Computed values

RPBE on r²SCAN geometries predicts that W diffusing interstitially in niobium nitride Nb2N [P-31m, No. 162] (remark: not checked against measurements; a lower path may be missing) has a migration energy in the (001) plane of 2.10 eV and an upper bound on the migration barrier for three-dimensional diffusion of 2.25 eV. PBEsol on r²SCAN geometries predicts that vacancy-mediated Mo diffusion in PtAl2 intermetallic [Fm-3m, No. 225] (substitutional on the Al site, paired with V_Al) (remark: not checked against measurements; activation energies built on it missed their lab check) has an activation energy for migration in three dimensions of 1.55 eV and an energy of the highest solute–vacancy exchange transition state above the lowest-energy solute–vacancy pair of 1.55 eV. optB86b-vdW on r²SCAN geometries gives Ag diffusing interstitially in nickel silicide Ni2Si [Pnma, No. 62] (cell setting with b < a < c) (remark: not checked against measurements; the whole cell distorts, so it may depend on the cell's size) an energy barrier for migration parallel to [010] of 1.29 eV, a migration energy in the (100) plane of 1.56 eV, an activation energy for migration in three dimensions of 1.62 eV and a solution energy at the highest saddle point, relative to bulk Ag of 5.73 eV. PBEsol on r²SCAN geometries gives Sb diffusing interstitially in tungsten nitride WN [Pm-3m, No. 221] (remark: not checked against measurements) an activation energy for migration in three dimensions of 4.85 eV, a solution energy at the highest saddle point, relative to bulk Sb of 9.99 eV, an energy of the true interstitial relative to the lowest-energy configuration, in which it occupies a host site of 0.87 eV and a migration barrier for purely interstitial diffusion, without occupying a host lattice site of 3.99 eV. RPBE predicts that diffusion of the pair of substitutional C and a vacancy on N sites along the (11-21) twin boundary in WC-type TaN (remark: not checked against measurements) has a barrier height for diffusive migration along [1-100] of 3.28 eV, a barrier height for diffusive migration along [11-2-6] of 4.06 eV, a lowest-direction migration energy relative to bulk of -0.70 eV and a migration barrier in the easiest direction minus the bulk's, plus the segregation energy of -2.01 eV. RPBE gives diffusion of the pair of substitutional Cl and a vacancy on Si sites along the (211) twin boundary in C11b MoSi2 (remark: not checked against measurements) a barrier height for diffusive migration along [1-20] of 2.21 eV, a barrier height for diffusive migration along [21-5] of 2.21 eV and a lowest-direction migration energy relative to bulk of 0.84 eV. PBEsol on r²SCAN geometries predicts that vacancy-mediated Os diffusion in zirconium carbide ZrC [Fm-3m, No. 225] (substitutional on the Zr site, paired with V_Zr) (remark: not checked against measurements; a lower path may be missing; activation energies built on it missed their lab check) has an activation energy for migration in three dimensions of 5.78 eV and an energy of the highest solute–vacancy exchange transition state above the lowest-energy solute–vacancy pair of 5.50 eV. optB86b-vdW on r²SCAN geometries predicts that vacancy-mediated Fe diffusion in tungsten carbide WC [P-6m2, No. 187] (substitutional on the W site, paired with V_W) (remark: not checked against measurements; activation energies built on it missed their lab check) has a migration energy in the (001) plane of 3.55 eV, an upper bound on the migration barrier for three-dimensional diffusion of 3.99 eV and an energy of the highest solute–vacancy exchange transition state above the lowest-energy solute–vacancy pair of 2.57 eV. PBEsol on r²SCAN geometries gives W migration by the interstitial mechanism in TiC [Fm-3m] (remark: not checked against measurements) an activation energy for migration in three dimensions of 2.13 eV and an energy of the true interstitial relative to the lowest-energy configuration, in which it occupies a host site of 1.85 eV. PBEsol on r²SCAN geometries predicts that vacancy-mediated Ge diffusion in palladium silicide Pd2Si [P-62m, No. 189] (substitutional on the Pd site, paired with V_Pd) (remark: not checked against measurements; activation energies built on it missed their lab check) has a migration energy in the (001) plane of 1.26 eV, an upper bound on the migration barrier for three-dimensional diffusion of 1.93 eV and an energy of the highest solute–vacancy exchange transition state above the lowest-energy solute–vacancy pair of 0.99 eV. RPBE on r²SCAN geometries predicts that vacancy-mediated Pt diffusion in tantalum nitride Ta2N [P-31m, No. 162] (substitutional on the Ta site, paired with V_Ta) (remark: not checked against measurements; activation energies built on it missed their lab check) has an energy barrier for migration parallel to [001] of 3.40 eV, an upper bound on the migration barrier for three-dimensional diffusion of 3.61 eV and an energy of the highest solute–vacancy exchange transition state above the lowest-energy solute–vacancy pair of 1.67 eV. RPBE predicts that diffusion of the pair of substitutional S and a vacancy on Cu sites along the coincidence interface of Al-terminated θ-CuAl2(001) with TiN(001) (1:4 coincidence cell, rotation angle 0°, TiN strained by 0.3% and 0.3%) (remark: the same calculation in r2SCAN missed its lab check; an idealized interface; a path might leave an antisite behind; a lower path may exist) has a barrier height for diffusive migration along [010] of 1.39 eV and a barrier height for diffusive migration along [-100] of 1.39 eV. DFT-r2SCAN predicts that diffusion of the pair of substitutional Mg and a vacancy on Ni sites along the (011) twin boundary in MnP-type NiSi (remark: not checked against measurements; a path might leave an antisite behind) has a barrier height for diffusive migration along [100] of 1.98 eV, a barrier height for diffusive migration along [01-1] of 2.36 eV, a lowest-direction migration energy relative to bulk of -0.41 eV and a migration barrier in the easiest direction minus the bulk's, plus the segregation energy of -1.36 eV. r²SCAN+rVV10 predicts that diffusion of the interstitial C along the coincidence interface of Al-terminated θ-CuAl2(001) with two sheets of graphene (near-coincidence match of 3:20 surface cells, in-plane rotation 15°, misfit accommodated by straining graphene 3.5% and -0.4%) (remark: the same calculation in r2SCAN missed its lab check; an idealized interface) has a barrier height for diffusive migration along [010] of 1.20 eV, a barrier height for diffusive migration along [-100] of 1.20 eV, a lowest-direction migration energy relative to bulk of 0.37 eV and a migration barrier in the easiest direction minus the bulk's, plus the segregation energy of 0.44 eV. PBEsol on r²SCAN geometries predicts that Ti diffusing interstitially in rhodium silicide RhSi [Pnma, No. 62] (cell setting with b < a < c) (remark: not checked against measurements) has an energy barrier for migration parallel to [010] of 0.39 eV, a migration energy in the (100) plane of 0.86 eV, an activation energy for migration in three dimensions of 1.18 eV and a solution energy at the highest saddle point, relative to bulk Ti of 3.25 eV. RPBE predicts that boundary diffusion of the substitutional-Ge/Ru-site-vacancy pair along the Σ3 (112) symmetric tilt boundary with [1-10] tilt axis in CsCl-type RuAl (remark: not checked against measurements; the defect's lowest form includes an antisite, and might come apart; a path might leave an antisite behind) has a barrier height for diffusive migration along [1-10] of 2.02 eV, a barrier height for diffusive migration along [11-1] of 2.67 eV, a lowest-direction migration energy relative to bulk of -0.25 eV and a migration barrier in the easiest direction minus the bulk's, plus the segregation energy of -1.25 eV. RPBE on r²SCAN geometries predicts that In diffusing interstitially in molybdenum carbide MoC [P-6m2, No. 187] (remark: not checked against measurements) has a migration energy in the (001) plane of 2.13 eV, an upper bound on the migration barrier for three-dimensional diffusion of 3.74 eV, a solution energy at the highest saddle point, relative to bulk In of 14.09 eV, an energy of the true interstitial relative to the lowest-energy configuration, in which it occupies a host site of 1.85 eV and a migration barrier for purely interstitial diffusion, without occupying a host lattice site of 3.26 eV. DFT-r2SCAN predicts that As diffusing interstitially in rhombohedral LaAlO3 [R-3c, No. 167] (path: the lowest for long-range travel, charge -1) (remark: depends on the cell's size; not checked against measurements) has a migration barrier of 1.07 eV. RPBE on r²SCAN geometries predicts that Cr migration by the vacancy mechanism in CoSi2 [Fm-3m] (on Co's site, paired with a vacancy of Co) (remark: not checked against measurements; an upper bound; activation energies built on it missed their lab check) has an activation energy for migration in three dimensions of 2.29 eV and an energy of the highest solute–vacancy exchange transition state above the lowest-energy solute–vacancy pair of 1.98 eV. PBEsol on r²SCAN geometries predicts that Sb migration by the vacancy mechanism in W [Im-3m] (on W's site, paired with a vacancy of W) (remark: not checked against measurements) has an activation energy for migration in three dimensions of 2.36 eV, an energy of the highest solute–vacancy exchange transition state above the lowest-energy solute–vacancy pair of 0.42 eV and an impurity–vacancy binding energy (positive if attractive) of 0.93 eV. DFT-r2SCAN gives N diffusing interstitially in theta-Al2O3 [C2/m, No. 12] (path: the lowest for long-range travel along one line, charge -3) (remark: not checked against measurements) a migration barrier of 1.47 eV. DFT-r2SCAN predicts that vacancy-mediated W diffusion in hafnium boride HfB2 [P6/mmm, No. 191] (substitutional on the Hf site, paired with V_Hf) (remark: not checked against measurements; a lower path may be missing; activation energies built on it missed their lab check) has a migration energy in the (001) plane of 7.02 eV and an energy of the highest solute–vacancy exchange transition state above the lowest-energy solute–vacancy pair of 7.02 eV. optB86b-vdW on r²SCAN geometries gives Sb diffusing interstitially in titanium silicide Ti5Si3 [P63/mcm, No. 193] (remark: not checked against measurements) an energy barrier for migration parallel to [001] of 2.95 eV, an upper bound on the migration barrier for three-dimensional diffusion of 6.41 eV, a solution energy at the highest saddle point, relative to bulk Sb of 3.37 eV, an energy of the true interstitial relative to the lowest-energy configuration, in which it occupies a host site of 0.93 eV and a migration barrier for purely interstitial diffusion, without occupying a host lattice site of 2.03 eV. RPBE gives diffusion of the pair of substitutional Ni and a vacancy on Al sites in bulk θ-CuAl2 (remark: not checked against measurements) a migration energy of 0.79 eV. PBEsol on r²SCAN geometries gives Cd diffusing interstitially in molybdenum carbide Mo2C [Pbcn, No. 60] (setting with a shortest and b longest) (remark: not checked against measurements) an energy barrier for migration parallel to [001] of 0.61 eV, an activation energy for migration in three dimensions of 1.87 eV and a solution energy at the highest saddle point, relative to bulk Cd of 8.17 eV. optB86b-vdW on r²SCAN geometries gives Li diffusing interstitially in ruthenium silicide RuSi [Pm-3m, No. 221] (remark: not checked against measurements) an activation energy for migration in three dimensions of 0.36 eV, a solution energy at the highest saddle point, relative to bulk Li of 5.16 eV, an energy of the true interstitial relative to the lowest-energy configuration, in which it occupies a host site of 0.34 eV and a migration barrier for purely interstitial diffusion, without occupying a host lattice site of 0.17 eV. RPBE on r²SCAN geometries predicts that Ir migration by the vacancy mechanism in IrAl [Pm-3m] (self-diffusion) (remark: not checked against measurements; activation energies built on it missed their lab check) has an activation energy for migration in three dimensions of 4.54 eV. optB86b-vdW on r²SCAN geometries gives vacancy-mediated La diffusion in Ag [Fm-3m, No. 225] (substitutional on the Ag site, paired with V_Ag) (remark: not checked against measurements) an activation energy for migration in three dimensions of 0.58 eV, an energy of the highest solute–vacancy exchange transition state above the lowest-energy solute–vacancy pair of 0.12 eV and an impurity–vacancy binding energy (positive if attractive) of 0.35 eV. RPBE predicts that diffusion of the pair of substitutional Cl and a vacancy on Si sites along the Σ11 (113)[1-10] symmetric tilt grain boundary in fluorite NiSi2 (remark: not checked against measurements) has a barrier height for diffusive migration along [1-10] of 1.41 eV, a barrier height for diffusive migration along [33-2] of 2.00 eV, a lowest-direction migration energy relative to bulk of -0.14 eV and a migration barrier in the easiest direction minus the bulk's, plus the segregation energy of -1.23 eV. DFT-r2SCAN gives diffusion of the pair of substitutional Mn and a vacancy on Rh sites in bulk CsCl-type RhAl (remark: not checked against measurements) a migration energy of 3.69 eV. PBEsol on r²SCAN geometries gives vacancy-mediated K diffusion in iridium silicide IrSi [Pnma, No. 62] (substitutional on the Si site, paired with a Si vacancy, b < a < c setting) (remark: not checked against measurements; the whole cell distorts, so it may depend on the cell's size; an upper bound; activation energies built on it missed their lab check) an energy barrier for migration parallel to [010] of 2.57 eV, an upper bound on the migration barrier for three-dimensional diffusion of 3.30 eV and an energy of the highest solute–vacancy exchange transition state above the lowest-energy solute–vacancy pair of 1.07 eV. PBEsol on r²SCAN geometries gives vacancy-mediated Zr diffusion in Ni2Al3 intermetallic [P-3m1, No. 164] (substitutional on the Al site, paired with V_Al) (remark: not checked against measurements; an upper bound; activation energies built on it missed their lab check) a migration energy in the (001) plane of 1.46 eV, an upper bound on the migration barrier for three-dimensional diffusion of 1.81 eV and an energy of the highest solute–vacancy exchange transition state above the lowest-energy solute–vacancy pair of 0.51 eV.